Calculated properties

r2SCAN run on Mn5 Sc1 Ta4 (P4/mmm, tetragonal) finished: NN Ta–Mn separation = 2.63 angstrom, NN Sc–Mn separation = 2.95 angstrom
r2SCAN+rVV10 run on C12H10N2PtS2 (C2/c) finished: 2p orbital population per N atom (occupied states) = 3.1, occupied N 2p band centre relative to the VBM = -6.40 eV, 1s orbital population per H atom (occupied states) = 0.6, occupied H 1s band centre relative to the VBM = -7.16 eV, 5d orbital population per Pt atom (occupied states) = 8.5, occupied Pt 5d band centre relative to the VBM = -3.05 eV
HSE06 run on Bi5 O12 V2 (C2, monoclinic) finished: calculated smallest direct band-gap energy Eg,dir = 2.59 eV, calculated band gap including spin-orbit coupling = 2.49 eV
r2SCAN run on Ge6 V6 Y1 (P6/mmm, hexagonal) finished: ε′(633 nm) = 3.7, imaginary part of the dielectric function at 633 nm = 17
r2SCAN run on Rh1 Sb1 Sc1 (F-43m, cubic) finished: mean Bader effective charge QB of Sc = 1.61 e, mean Bader effective charge QB of Rh = -1.28 e, mean Bader effective charge QB of Sb = -0.33 e
r2SCAN run on Ir1 Mo1 Pt1 V1 (Pmmm, orthorhombic) finished: elastic tensor component C44 = 205 GPa, elastic tensor component C55 = 194 GPa, elastic tensor component C66 = 263 GPa
r2SCAN run on SrS3O10 (P21/c) finished: formation energy per atom = -1.73 eV atom⁻¹
r2SCAN run on C1 N1 Zr4 (I4_1md, tetragonal) finished: ε′(633 nm) = 2.6, imaginary part of the dielectric function at 633 nm = 14
r2SCAN run on La3 Rh2 Y2 (C2/m, monoclinic) finished: interband part of Im ε(ω) at a photon energy of 3 eV = 13, interband part of Im ε(ω) at a photon energy of 5 eV = 6.2
r2SCAN+U run on Ca2 Cu3 O5 (Immm, orthorhombic) finished: total magnetic moment per atom = 0.00 μB per atom
r2SCAN run on In5 Sn1 Zr6 (Immm, orthorhombic) finished: interband part of Im ε(ω) at a photon energy of 0.5 eV = 24, interband part of Im ε(ω) at a photon energy of 0.75 eV = 17, interband part of Im ε(ω) at a photon energy of 1 eV = 16, interband part of Im ε(ω) at a photon energy of 1.25 eV = 20, interband part of Im ε(ω) at a photon energy of 1.5 eV = 21, interband part of Im ε(ω) at a photon energy of 2 eV = 17
r2SCAN+U run on ordered Sr1.5Ca0.5MnO4 (P4mm, tetragonal) finished: electron effective mass = 0.43 mₑ
r2SCAN+U+rVV10 run on Cl12 Cs5 V2 (P-1, triclinic) finished: cell volume per atom = 36.8 Å^3/atom
r2SCAN run on YSc4Rh5 (P4/mmm) finished: 4d orbital population per Y atom (occupied states) = 2.1, centroid of the occupied Y 4d PDOS (EF = 0) = -2.68 eV, 3d orbital population per Sc atom (occupied states) = 1.8, centroid of the occupied Sc 3d PDOS (EF = 0) = -2.69 eV, 4d orbital population per Rh atom (occupied states) = 8.4, centroid of the occupied Rh 4d PDOS (EF = 0) = -2.84 eV
r2SCAN run on Co1 Ga1 La1 Zn2 (P4/mmm, tetragonal) finished: absorptive part ε2 of the interband dielectric function averaged from 800 to 2500 nm = 16
r2SCAN run on La2 Y1 (R-3m, rhombohedral) finished: NN La–Y separation = 3.70 angstrom